hybrid DFT (HSE06) run on cubic yttrium oxide, Al_Y-V_O, charge +1, spin 1/2, on the Y site with 6 O at a mean 2.28 Å, about C1 symmetry, nucleus: Y with 5 O at 2.20 to 2.39 Å, 4.04 Å from the atom with the most spin (remark: hardly checked against measurements for such a metal; the orbital term is left out, and may be large; the isotropic part lacks core polarization) finished: smallest-magnitude principal value of the ⁸⁹Y hyperfine tensor = -58.4 MHz, ⁸⁹Y principal hyperfine coupling constant (intermediate in magnitude) = -58.9 MHz, largest-magnitude principal value of the ⁸⁹Y hyperfine tensor = -74.7 MHz